Calculated properties

At the B3LYP-D4/C-PCM with no outer waters level, aqueous [As(H2PO4)2(OH)4]⁻ (octahedral, singlet, ligand bound by 2 phosphoryl O, protonated at phosphoryl O ×4; ligand, in any protonation state: phosphate) shows a length of the O–H bond to the most positive H atom of 0.973 Å, a vibrational zero-point energy of 350.6 kJ/mol and an arsenic coordination number (CN) of 6.